Calculated properties

compound  space group  system  functional  principal component of the electric field gradient at the gallium nucleus [10²¹ V/m²]  EFG asymmetry parameter η at Ga  ⁶⁹Ga quadrupole coupling constant [MHz]  ⁶⁹Ga NQR frequency [MHz]
hexagonal LaGa2  P6/mmm, No. 191  element: Ga  DFT-r2SCAN  -0.21  0.00  0.87  0.43